{"compound": "Al7Te10", "space_group": "R32", "method": "r2SCAN+rVV10", "formation energy relative to the convex hull [meV atom⁻¹]": 0.0, "cohesive energy of the solid [eV/atom]": 3.54, "density ρ [g/cm3]": 4.45, "SOC-corrected formation energy [eV/atom]": -0.510}
{"compound": "calcium gallate", "space_group": "Ama2", "method": "r²SCAN", "formation energy relative to the convex hull [meV atom⁻¹]": 53, "cohesive energy of the solid [eV/atom]": 5.14, "density ρ [g/cm3]": 4.23}